Crystal & Space group & Case & Functional & Remark & Result \\
\hline
Zr$_{4}$CuGe & I422 & - & r2SCAN & - & surface energy for the energetically favored orientation and termination 1.79 J m-2 \\
Sr8Y3BiCu8Nb4O32 & P1 & - & r2SCAN+U & - & cell volume per atom 12 A^3/atom \\
Dy$_{2}$Ta$_{3}$Ge$_{4}$ & Pnma & - & r2SCAN & - & bulk modulus B 145 GPa \\
LaMg$_{11}$Hg & C2/m & - & BEEF-vdW & - & magnetization M 0.0 μB/atom \\
NZP-type KZr$_{2}$(AsO$_{4}$)$_{3}$ & - & - & DD-RSH-CAM with spin-orbit coupling & - & offset of the lowest direct gap above the band gap calculated with DD-RSH-CAM 0.00 eV \\
Lu$_{2}$WO$_{6}$ & P2/c & - & r2SCAN & - & density ρ 9.75 g/cm³; energy relative to competing phases -48 meV atom⁻¹; E$_{coh}$ 7.02 eV atom⁻¹ \\
Mg4NiSn & Immm & (001) surface, no spin & r2SCAN & - & work function φ 4.1 eV \\
BiTeSe & C2/m & - & r2SCAN+D4 & - & E$_{form}$ -0.3 eV atom⁻¹ \\
NdPtSi(101) surface & I4$_{1}$md & - & r2SCAN & - & surface energy σ 1.4 J m-2 \\
Zr$_{3}$Ru$_{3}$SiP$_{2}$ & P$\bar{6}$2m & - & r2SCAN & - & magnetization M 0.0 μB/atom \\
Y$_{3}$CuGe$_{2}$(013) surface & Pnma & - & r2SCAN+rVV10 & - & surface energy σ 1.3 J m-2 \\
SrSbO$_{2}$Cl(010) surface & Cmcm & - & band alignment in G0W0 (on r2SCAN's bands) & about 0.6 eV less on a face of like energy & ionization energy (G0W0) 7.24 eV; electron affinity χ of the lowest-energy surface from G_0W_0 2.08 eV \\
AlZr$_{4}$N$_{3}$(10$\bar{1}$1) surface & P6$_{3}$/mmc & - & r2SCAN+rVV10 & - & surface energy σ 2.3 J m-2 \\
chalcopyrite magnesium germanium diarsenide & - & - & the study of doping limits (r2SCAN, against HSE06's band edges) & - & n-type doping limit (E$_{CBM}$ − E$_{F}$) 0.09 eV; VBM-referenced Fermi energy at the hole-doping limit 0.14 eV \\
MgCdTe$_{2}$ & P$\bar{4}$m2 & - & G0W0 with spin-orbit coupling & - & calculated band gap E$_{g}$ 2.6 eV \\
Ti$_{6}$Al$_{2}$C & Fm$\bar{3}$m & ISPIN = 1 & r2SCAN & - & cell volume per atom 15 A^3/atom \\